Calculated properties

At the PET-OMat-S (machine-learned potential) level, tetragonal Hf4MnFe3 (P4/mmm) shows an elastic constant C44 of 59.27 GPa, a Poisson's ratio (Hill average) of 0.296, a longitudinal speed of sound in a polycrystal of 4.639 km/s, a transverse speed of sound in a polycrystal of 2.495 km/s and an elastic Debye temperature of 333.1 K.